First-principles data

PET-OMat-S (machine-learned potential) gives Pt2S2SeTe in Pm (remark: doubtful: it includes the strain energy of another functional's geometry) an enthalpy of formation of -0.23 eV per atom. DFT (PBE) gives BaSrV2O6 (barium strontium vanadium oxide) in P-6m2 an enthalpy of formation of -2.61 eV per atom.